Calculations on tetragonal SnHfGe2O8 (I-4m2, #119) with DFT (r2SCAN) (remark: doubtful: it includes the strain energy of another functional's geometry) yield a heat of formation of -2.29 eV atom⁻¹. Calculations on a sheet of MoTiSe2Te2 with DFT-PBEsol yield a heat of formation of -0.56 eV atom⁻¹. Calculations on rhombohedral Hf4Ge3Sn (R3m, #160) with SCAN (remark: doubtful: it includes the strain energy of another functional's geometry) yield a heat of formation of -0.45 eV atom⁻¹. With PBE+D3, we obtain for orthorhombic Cd2BaSb2 (Cmc21, #36) a heat of formation of -0.49 eV atom⁻¹. Calculations on tetragonal CrZr2HfN4 (P4mm, #99) with MACE-MPA-0 (machine-learned potential) (remark: not the ground state) yield a heat of formation of -1.42 eV atom⁻¹. With DFT-PBEsol, we obtain for orthorhombic Al6InP5As2 (Imm2, #44) a heat of formation of -0.48 eV atom⁻¹. With revPBE, we obtain for Cr3Si-type AuV3 (remark: doubtful: it includes the strain energy of another functional's geometry) a heat of formation of -0.01 eV atom⁻¹. Calculations on orthorhombic NiPt2Co (Cmmm, #65) with DFT-PBEsol (remark: not the ground state) yield a heat of formation of -0.06 eV atom⁻¹.